DFT results

compound  space group  system  method  result
HfAuSn  F-43m  -  PBEsol  density of states within about 0.2 eV of the Fermi level 0.690 states/eV per atom; mean Fermi velocity 4.435 10⁵ m/s; shear modulus (Hill average) 23.71 GPa; Young's modulus (Hill average) 66.76 GPa; elastic constant C11 146.0 GPa; elastic constant C12 107.7 GPa
Zn4GeSe5  #79  -  HSEsol  theoretical band gap 1.22 eV
intermetallic Cu3Co  #47  -  r2SCAN-L  magnetic moment 0.41 μB per atom
GaAl2NP2  P3m1  -0.5% biaxial strain in the (0001) plane  PBEsol  energy relative to the unstrained cell 0.584 meV/atom; mean in-plane stress, positive in tension -1.052 GPa